C₄H₁₂F₄O₂Se₂Pb₂ (P1̄) (under 4.5 GPa) was studied in r²SCAN+rVV10+SOC, where its orientationally averaged effective hole mass (harmonic average) equals 3.967 m_e.

ZrSc₂Pt₃Zn₃ (Amm2) was studied in vdW-DF3-opt1, where its N(E) within ~0.2 eV of EF equals 0.752 states/eV per atom.

Within r²SCAN+D4, xenon difluoride (I4/mmm) is found to have a formation energy of -0.61 eV atom⁻¹. Experiment gives it a formation enthalpy of -39.2 kcal/mol, or -0.567 eV/atom (solid, 298 K).

Ni2BiSbO8 (Imm2) was studied in r2SCAN, where its N(E) within ~0.4 eV of EF equals 0.109 states/eV per atom, its spin polarisation near the Fermi level equals 94.72 % and its largest local magnetic moment (spin contribution) equals 1.052 μB.

Within rMS-RPBEl, B₂Sc₃N₄P (I4̄m2) (lattice fixed to that of B₂Al₃N₄P) is found to have a N(E) within ~0.2 eV of EF of 0.038 states/eV per atom.

Within rVV10, C₃₂H₂₂O₂ (P2₁/c) (under 2 GPa) is found to have a calculated minimum direct band gap of 1.415 eV.

RbKZrCl6 (I-4) was studied in RS-DDH+SOC, where its calculated minimum direct band gap equals 6.544 eV.

LiAg2TaSe4 (I-4) was studied in GLLB-SC, where its orientationally averaged effective hole mass (harmonic average) equals 0.950 m_e.

Hf₃IrCu₂Al₃ (P6̄2m) (under 12 GPa) was studied in PET-OMat-S (machine-learned potential), where its volume per atom equals 15.5 Å^3/atom.

Zr4NiGaN2 (P-6m2) (-0.75% biaxial strain in the (0001) plane) was studied in SOGGA, where its volume per atom equals 14.9 Å^3/atom.

ZrSn₂S₄Se₂ (Cm) was studied in HSE06+D3, where its electron effective mass m* equals 0.68 m_e.

Within r2SCAN, RuNi₂Pt₂Pd (I4mm) (remark: doubtful) is found to have a formation energy of 0.00 eV atom⁻¹.